ditin trioxide (space group R-3), (0001) biaxial strain, ε = +2.4% / r²SCAN / calculated electronic band gap: 2.60 eV
Hf3C (space group Immm) / HSE / ΔEf: -0.49 eV atom⁻¹
LiAg (space group Fd-3m) / PBEsol+SOC / calculated electronic band gap: 0.00 eV
NaMgAsO4 (space group I-4) / r2SCAN+D3(BJ)-ATM / average electron effective mass: 0.48 m_0